Calculated properties

Q: What does GW (G0W0@HSE06) give for trigonal ordered ZnS0.25Se0.75 in P3m1 (-1% biaxial strain in the (0001) plane)?
A: The calculated smallest direct gap is 3.047 eV.

Task: estimate the B3PW91 result for monoclinic Ga2Al2Te5Se in Cm.
Answer: calculated smallest direct gap 1.847 eV